According to HSE06, Nb2CoO6 (space group P42/mnm) has a calculated least direct gap of 3.09 eV and a calculated band gap with spin-orbit coupling of 3.04 eV.
At the the study of a defect (r²SCAN, along one configuration coordinate) level, N_O in NZP-type BaTi4P6O24 shows a defect's Huang-Rhys factor of 15.6 and a room-temperature width of the acceptor's emission band of 0.738 eV.
At the r2SCAN level, Pd3Ba5 (space group C2/m) shows a net moment of 0.00 μB per atom.
At the HSE06 level, Ag5Se3 (space group P-1) shows a calculated band gap of 0.00 eV.
At the r2SCAN level, AlCo7 (space group Fm-3m) shows a calculated band gap of 0.00 eV.
At the RPBE level, TaHf2Si2 (space group P4/mbm) shows an adsorption energy of N by RPBE of -2.24 eV.
At the r2SCAN level, In2Pd3P (space group Cmcm) shows a net moment of 0.00 μB per atom.
According to r2SCAN, NiTiAs (space group Pnma) has a shear modulus of 72 GPa and a Young's modulus of 190 GPa.
At the r2SCAN level, kesterite SnZnNa2S4 shows a binding energy of a hydrogen-like donor of 100.6 meV, an orbital radius of a hydrogen-like donor of 9.6 Å and a static permittivity that screens a point charge of 7.6.
According to r²SCAN+rVV10, CdS2O6F2 (space group R-3) has a net moment of 0.00 μB per atom.
At the r²SCAN+U level, Mo2V2O11 (space group C2/c) shows a bulk modulus of 12 GPa.
According to r2SCAN, W2Li3N5 (space group I41) has a volume of 13.5 Å³ per atom.
At the r²SCAN, from the Fermi surface level, AlGaMn (space group P4/nmm) shows a mean plasma frequency of 4.98 eV.
At the PBEsol level, a (111)-oriented W2Zr surface (space group Fd-3m) shows a surface energy of 3.33 J/m².
At the r2SCAN level, Sc3BO6 (space group Cmc21) shows a bulk modulus of 175 GPa.
At the a learned potential, in random cells that it relaxed and DFT didn't level, Ti2HfN3 (space group Immm) (pair: Hf Ti) shows an ordering energy by a learned potential, in cells that it relaxed and DFT didn't of 1 meV per atom.
At the HSE06 (on a learned potential's structures, which DFT didn't relax again where its forces were small, with any size correction from that potential's own relaxations, and in HSE06's lattice) level, ZrAl4O8 (space group C2/m) shows a migration barrier for interstitial Cu along the easiest path, by HSE06 of 0.097 eV.
At the PBEsol level, CuHf2Si4 (space group Cmcm) shows a net moment of 0.00 μB per atom.
According to r²SCAN+rVV10, against HSE06's band edges, Co_i in ordered Sn0.125Ge0.875Te (space group R3m) has a defect's acceptor level, above the valence-band top of 0.07 eV and a defect's deepest level, from the nearer band edge of 0.07 eV.
According to r2SCAN, NpHo6O12 (space group R-3) has a bulk modulus of 156 GPa.
According to r²SCAN+rVV10, a (110)-oriented CsCl-type Mg0.5Hg0.5 surface has a surface energy of 0.77 J/m².
According to r2SCAN, InAuZr6 (space group Pm-3) has a shear modulus of 59 GPa and a Young's modulus of 150 GPa.
At the derived from HSE06, and from the study of doping limits (r²SCAN, against HSE06's band edges) level, Zn2AlO2N (space group Pca21) shows a span between the two doping limits of 0.77 eV.
At the r2SCAN level, La4Cu3O4S4 (space group I-42m) shows a shear modulus of 40 GPa and a Young's modulus of 104 GPa.